## K4Ag3AuZr2S8 in No. 5, +0.8% axial strain in the [001] direction
r2SCAN results
remark: doubtful
hole effective mass (harmonic mean over directions): 0.785 m_0